Calculated properties

| crystal | symmetry | system | experiment | method | remark | result |
|---|---|---|---|---|---|---|
| cubic BeS₄Zn₃ | P4̄3m, cubic | - | - | PET-OMat-S (machine-learned potential) | - | shear modulus (Hill average) 39.32 GPa; Young's modulus (Hill average) 100.2 GPa; elastic constant C11 108.6 GPa; elastic constant C12 56.87 GPa; elastic constant C44 52.10 GPa; Poisson's ratio (Hill average) 0.275 |
| trigonal HfMo₂O₈ | P3̄m1, trigonal | biaxially strained by -3.6% in the (0001) plane | - | rVV10 | - | lowest optical phonon at the zone centre (negative if imaginary) -49.10 cm⁻¹ |
| tetragonal AgAuSn | I4mm, tetragonal | - | - | DFT-PBEsol | without LO-TO splitting | highest zone-center phonon frequency 150 cm⁻¹ |
| orthorhombic CuNi₃Rh₂ | Cmmm, orthorhombic | - | - | DFT (LDA) | - | density of states within about 0.2 eV of the Fermi level 1.864 states/eV per atom; spin polarisation near the Fermi level -12.03 %; largest spin moment on one atom 0.208 μB |
| orthorhombic Ag₂GeS₂Te | Cmc2₁, orthorhombic | - | - | hybrid DFT (HSE06) | - | formation energy -0.25 eV per atom |
| cubic Si | Ia3̄, cubic | under 3 GPa | Si (BC8, Ia-3) at ambient pressure: band gap = 0.03 eV (direct) | MS0 | - | calculated band gap 0.00 eV |
| orthorhombic IrTi | Cmmm, orthorhombic | (001)-plane biaxial strain: +1.5%, cell clamped out of plane | - | DFT-PBEsol | - | density of states within about 0.2 eV of the Fermi level 0.788 states/eV per atom; mean Fermi velocity 3.591 10⁵ m/s; energy relative to the unstrained cell 11.26 meV/atom; mean in-plane stress, positive in tension 7.982 GPa |
| triclinic Ca₂GeO₁₀PbZr₂ | P1, triclinic | - | - | DFT-PBEsol | - | mean electronic relative permittivity 4.659; long-wavelength refractive index (mean over directions) 2.158 |